Compound  Symmetry  Case  Method  Remark  Result  experiment
PbNd3Hf3SbO14  P3121  element: Pb  r2SCAN, harmonic  -  root-mean-square displacement of Pb along one axis at 298 K by r2SCAN 0.112 Å  -
ScNi₂B₂C  No. 139  -  PBEsol  -  logarithmic mean energy of the phonons that couple 23.4 meV; London penetration depth without defects 61 nm; coherence length without defects 19 nm; spread of the superconducting gap over the Fermi surface 75 %; product of λ and the phonons' mean square energy 1223 meV²  -
NaCu₂Ga₈  No. 139  -  r2SCAN  -  energy of formation -0.1 eV per atom  -
CaPt₃O₆  No. 65  temperature: 300  r2SCAN  -  lattice thermal conductivity in its best direction at 300 K by the Boltzmann equation in r2SCAN 50.41 W/(m K); mean lattice thermal conductivity with one isotope of each element at 300 K by the Boltzmann equation in r2SCAN 43.31 W/(m K); share of the heat-carrying phonons' scattering that is by four-phonon collisions at 300 K by the Boltzmann equation in r2SCAN 4.5 %; free path beyond which half of the heat is carried at 300 K by the Boltzmann equation in r2SCAN 165.3 nm; lattice thermal conductivity along a at 300 K by the Boltzmann equation in r2SCAN 42.27 W/(m K); lattice thermal conductivity along b at 300 K by the Boltzmann equation in r2SCAN 35.48 W/(m K)  -
ordered RbGa₀.₅Al₀.₅Sn₂  No. 122  -  r2SCAN  -  density 5.01 g/cm³; energy above competing phases 72 meV/atom; cohesive energy 2.79 eV/atom  -
ordered Cs₂Hg₀.₅Cd₀.₅Sn  No. 12  -  r2SCAN+rVV10  -  volume 45 Å³ per atom  -
Be2GeSiN4  Pmn21  -  r2SCAN  -  lattice thermal conductivity along a at 300 K by the Boltzmann equation in r2SCAN 93.03 W/(m K); lattice thermal conductivity along b at 300 K by the Boltzmann equation in r2SCAN 69.80 W/(m K); lattice thermal conductivity along c at 300 K by the Boltzmann equation in r2SCAN 83.97 W/(m K); free path beyond which half of the heat is carried at 300 K by the Boltzmann equation in r2SCAN 278.7 nm; mean lattice thermal conductivity with one isotope of each element at 300 K by the Boltzmann equation in r2SCAN 95.94 W/(m K); share of the heat-carrying phonons' scattering that is by four-phonon collisions at 300 K by the Boltzmann equation in r2SCAN 1.0 %  -
G-La₂Si₂O₇  No. 14  -  r2SCAN  -  bulk modulus 88 GPa  -
Rb4Re2O9  P21  -  r2SCAN0  -  energy of formation -1.9 eV per atom  -
CuPS  P31  carriers: electrons  HSE06 with spin-orbit coupling where it matters, at 300 K  -  density-of-states mass of the electrons in HSE06 1.30 mₑ  -
Cs₂CdSnSe₄  No. 15  -  HSE06  -  calculated band gap 1.9 eV  -
LaCuW₂O₈  No. 2  -  r2SCAN, Reuss's bound at 300 K  -  Reuss bulk modulus at 300 K by r2SCAN 83.1 GPa  -
AgMoOF₅(1-14) slab  No. 2  -  r2SCAN+rVV10  perhaps lowered by a distortion  surface energy 0.2 J/m²  -
Sc₃TaS₇  No. 148  -  r2SCAN  -  volume 22 Å³ per atom  -
Ba₄Sr₄PbFe₄Hf₂O₁₆Br₆  No. 53  -  r2SCAN+U  -  volume 19 Å³ per atom  -
ZrSnN₂  No. 160  -  HSE06  -  calculated least direct gap 2.50 eV; density 5.94 g/cm³  -
Mg₅Al₆O₁₄  No. 10  -  r2SCAN  -  net moment 0.0 μB per atom  -
bixbyite Lu₂O₃  -  -  Boltzmann equation in r2SCAN  -  share of the lattice thermal conductivity that is tunnelling between modes at 300 K by the Boltzmann equation in r2SCAN 8.00 %; ratio of the best direction's lattice thermal conductivity to the worst's at 300 K by the Boltzmann equation in r2SCAN 1.00; lattice thermal conductivity in its worst direction at 300 K by the Boltzmann equation in r2SCAN 13.79 W/(m K); mean width of the phonons, as a share of their frequency, in r2SCAN at 300 K 1.3 %; mean lattice thermal conductivity in r2SCAN at 300 K 13.79 W/(m K)  thermal conductivity 12.6 W/(m K) (single crystal, undoped)
HfTi₃TaN₅  No. 8  -  r2SCAN with the coupling to phonons  -  Sommerfeld coefficient γ in r2SCAN 15.86 mJ/(mol K²)  -
ScHfIr₂BiTe  No. 82  -  r2SCAN  -  bulk modulus 139 GPa  -
MgGe3Se4  R3  -  B3LYP  -  calculated least direct gap 2.29 eV; calculated band gap with spin-orbit coupling 2.20 eV; density 4.23 g/cm³; energy above competing phases 101 meV/atom  -
Cu2SiO4  I41/amd  -  r2SCAN+U  -  energy of formation -1.7 eV per atom  -
AlSbSe3  Cmc21  -  rev-vdW-DF2  -  energy of formation -0.5 eV per atom  -
LiIn₃GaP₃TeS  No. 3  -  r2SCAN+rVV10  -  lattice thermal conductivity in its best direction at 300 K by the Boltzmann equation in r2SCAN 10.81 W/(m K)  -